Calculations on vanadium disilicide [Fddd] (-0.5% biaxial strain parallel to (100)) with HSE06 yield a density of states within about 0.2 eV of the Fermi level of 0.259 states/eV per atom, an energy relative to the unstrained cell of 0.918 meV/atom and a mean in-plane stress, positive in tension of -2.362 GPa.
With r2SCAN, we obtain for L12 ZrPt3 [Pm-3m] (+0.75% biaxial strain parallel to (001)) a density of states within about 0.2 eV of the Fermi level of 0.149 states/eV per atom, an energy relative to the unstrained cell of 1.994 meV/atom and a mean in-plane stress, positive in tension of 2.584 GPa.
Calculations on nickel monoaluminide [P3m1] with rSCAN yield a density of states within about 0.2 eV of the Fermi level of 0.549 states/eV per atom.
With MS-PBEl, we obtain for HfNbInC [P-3m1] a density of states within about 0.2 eV of the Fermi level of 0.263 states/eV per atom.
Calculations on Mg3Rh2Au [Cmmm] (fixed Mg3Rh2Ni cell) with LDA yield a density of states within about 0.2 eV of the Fermi level of 0.207 states/eV per atom.
Calculations on PdAg3Zn4 [P4/mmm] with HSE06 yield a density of states within about 0.2 eV of the Fermi level of 0.245 states/eV per atom.
Calculations on ReFePd [P3m1] with r2SCAN (remark: not the ground state; doubtful) yield a density of states within about 0.2 eV of the Fermi level of 0.919 states/eV per atom, a mean Fermi velocity of 3.946 10⁵ m/s, a shear modulus (Hill average) of 121.5 GPa, a Young's modulus (Hill average) of 317.4 GPa, an elastic constant C11 of 502.4 GPa and an elastic constant C12 of 232.2 GPa.
Calculations on WV2C3 [Amm2] with HSE06 yield a density of states within about 0.2 eV of the Fermi level of 0.248 states/eV per atom, a spin polarisation near the Fermi level of -18.82 % and a largest spin moment on one atom of 0.746 μB.
With WC, we obtain for Ta2ZrMoP4 [Pmm2] a density of states within about 0.2 eV of the Fermi level of 0.273 states/eV per atom.
With HSE06, we obtain for HfTiZn [P4/nmm] a density of states within about 0.2 eV of the Fermi level of 0.614 states/eV per atom, a shear modulus (Hill average) of 67.31 GPa, a Young's modulus (Hill average) of 168.8 GPa, an elastic constant C11 of 199.8 GPa, an elastic constant C12 of 46.26 GPa and an elastic constant C13 of 94.04 GPa.
With r2SCAN, we obtain for Sr2AuSi [Amm2] a density of states within about 0.2 eV of the Fermi level of 0.518 states/eV per atom, a mean Fermi velocity of 3.730 10⁵ m/s, a Drude plasma energy (mean over directions) of 2.800 eV and a resistivity times mean free path, ρλ (mean over directions) of 29.25 10⁻¹⁶ Ω m².
With rVV10, we obtain for AgLaPt [P4/nmm] a density of states within about 0.2 eV of the Fermi level of 0.462 states/eV per atom.
With MS2, we obtain for TiTaAl [P63/mmc] a density of states within about 0.2 eV of the Fermi level of 0.388 states/eV per atom.
With WC, we obtain for niobium metal [Fddd] (+1.5% biaxial (010) strain at constant perpendicular cell length) a density of states within about 0.2 eV of the Fermi level of 1.144 states/eV per atom and a mean Fermi velocity of 5.416 10⁵ m/s.
With PBEsol, we obtain for Mg3Pt2Au [P4/mmm] a density of states within about 0.2 eV of the Fermi level of 0.244 states/eV per atom, a shear modulus (Hill average) of 51.80 GPa, a Young's modulus (Hill average) of 135.7 GPa, an elastic constant C11 of 186.3 GPa, an elastic constant C12 of 78.57 GPa and an elastic constant C13 of 101.1 GPa.
With HSE06, we obtain for ZrV4Mo [F-43m] a density of states within about 0.2 eV of the Fermi level of 1.007 states/eV per atom.